Q: What does r2SCAN meta-GGA give for Pd₂IrS₂ [#72]?
A: The plasma frequency is 3.14 eV, the rms electron group velocity at E_F is 4.06 ×10⁵ m/s, the λ × ρ_0 is 21.4 ×10⁻¹⁶ Ω m², the smallest intraband plasma frequency is 3.08 eV, the largest principal value of ω_p is 3.23 eV and the ρλ along the most favorable axis is 19.3 ×10⁻¹⁶ Ω m².

Task: estimate the r2SCAN meta-GGA result for Rh₂CoSn [#139].
Answer: volume-specific absorption cross-section σ_abs/V of a small sphere in H₂O (400–700 nm) 12 μm²/μm³ and volume-specific absorption cross-section σ_abs/V of a small sphere in H₂O (700–1350 nm) 5.5 μm²/μm³

Task: estimate the r2SCAN meta-GGA result for YScGa6 [P4/mmm].
Answer: Y 4d contribution to N(E_F) in states per eV per Y atom 0.44, Sc 3d contribution to N(E_F) in states per eV per Sc atom 0.59, Ga 4s contribution to N(E_F) in states per eV per Ga atom 0.12 and Ga 4p contribution to N(E_F) in states per eV per Ga atom 0.26

Task: estimate the r2SCAN meta-GGA result for Mn₂WSe₄ [#1].
Answer: W 5d electron count per atom (filled states) 5.0, occupied W 5d band centre relative to E_F -3.26 eV, Mn 3d electron count per atom (filled states) 5.5, occupied Mn 3d band centre relative to E_F -3.27 eV, Se 4p electron count per atom (filled states) 4.5 and occupied Se 4p band centre relative to E_F -3.75 eV

Task: estimate the r2SCAN meta-GGA result for Ba2Mg3Ag2 [C2/m].
Answer: magnetic polarization J 0.019 T and DOS spin polarization at E_F 4 %

Task: estimate the HSE06 hybrid DFT result for NaLi₂IBr₂ [#36].
Answer: computed minimum direct band gap 5.36 eV, computed energy gap including spin-orbit interaction 5.09 eV and computed direct band gap with SOC 5.09 eV

Task: estimate the r2SCAN meta-GGA result for Ba₂HfO₄ [#139].
Answer: average Bader volume of Ba 24.0 Å³, average Bader volume of Hf 9.7 Å³ and average Bader volume of O 14.8 Å³

Q: What does r²SCAN+rVV10 give for TiTa₂Se₂S₄ [#156]?
A: The Ti 3d electron count per atom (filled states) is 2.8, the occupied Ti 3d band centre relative to E_F is -2.31 eV, the Ta 5d electron count per atom (filled states) is 3.8, the Se 4p electron count per atom (filled states) is 4.4, the occupied Se 4p band centre relative to E_F is -2.56 eV and the S 3p electron count per atom (filled states) is 4.4.

Q: What does r2SCAN meta-GGA give for LaRhPdSn [P-6m2]?
A: The density of states at the Fermi level with spin-orbit coupling is 0.52 per eV per atom.

Task: estimate the r2SCAN meta-GGA result for ZrPdAs [#59].
Answer: computed electronic band gap 0.00 eV

Task: estimate the r2SCAN meta-GGA result for NdYbS3 [Cmcm].
Answer: average Bader volume of Nd 18.8 Å³, average Bader volume of Yb 14.2 Å³ and average Bader volume of S 27.8 Å³

Task: estimate the r²SCAN shifted to the HSE06 gap result for AlSnAsO₆ [#163].
Answer: n_∞ 1.91, ε_∞ 3.64, n(589 nm) 1.94, double refraction at long wavelengths 0.028, birefringence Δn at 589 nm 0.025 and Abbe's number 42

Task: estimate the r²SCAN+U result for Ba₃Cr₂WO₉ [#194].
Answer: cell volume per atom 13.2 Å³ per atom

Q: What does HSE06 hybrid DFT give for Al₂IrO₆ [#136]?
A: The average electron effective mass is 2.60 m₀.

Task: estimate the r2SCAN meta-GGA result for SnV₄Se₈ [#12].
Answer: ΔH_f -0.84 eV atom⁻¹

Q: What does r2SCAN meta-GGA give for calcite calcium carbonate?
A: The main component V_zz of the EFG tensor at O is 12.2 ×10²¹ V/m², the EFG asymmetry (O) is 0.95, the unsigned quadrupole coupling constant (QCC) of O is 7.55 MHz and the max. NQR freq. (O) is 2.02 MHz.

Task: estimate the HSE06 hybrid DFT result for C₁₅H₁₄CoN₂O₄ [#2].
Answer: computed minimum direct band gap 3.06 eV

Task: estimate the r2SCAN meta-GGA result for HfCu8Au3 [R3m].
Answer: cell volume per atom 13.6 Å³ per atom

Q: What does r2SCAN meta-GGA give for FeAt₃O₉ [#173]?
A: The average Bader volume of Fe is 7.5 Å³, the average Bader volume of At is 15.8 Å³ and the average Bader volume of O is 14.2 Å³.

Task: estimate the r2SCAN meta-GGA result for Mg₆AgSn₅ [#65].
Answer: average Bader volume of Mg 7.7 Å³, average Bader volume of Ag 32.0 Å³ and average Bader volume of Sn 39.2 Å³

Task: estimate the r2SCAN meta-GGA result for Y₂CuGe₃ [#25].
Answer: cell volume per atom 20.0 Å³ per atom

Q: What does r2SCAN meta-GGA give for Ca2Zn3In5 [Ibam]?
A: The width of the hyperbolic region is 0.07 eV and the average interband dielectric loss factor ε″ over the 800–2500 nm band is 23.

Q: What does r2SCAN meta-GGA give for Ti₂TaIr [#40]?
A: The 44 component of the elastic stiffness tensor in Voigt notation is 102 GPa, the 55 component of the elastic stiffness tensor in Voigt notation is 59.6 GPa and the 66 component of the elastic stiffness tensor in Voigt notation is 61.0 GPa.

Q: What does r2SCAN meta-GGA give for Sr₂MgCu₃Sb₄ [#115]?
A: The cell volume per atom is 23.8 Å³ per atom.